Calculated properties

orthorhombic V4CrRu3 (No. 47)
functional: r2SCAN
V 3d orbital occupancy per atom: 3.8
centre of gravity of the occupied V 3d states with respect to the Fermi energy: -2.56 eV
Cr 3d orbital occupancy per atom: 5.2
centre of gravity of the occupied Cr 3d states with respect to the Fermi energy: -2.12 eV
Ru 4d orbital occupancy per atom: 7.3
centre of gravity of the occupied Ru 4d states with respect to the Fermi energy: -3.56 eV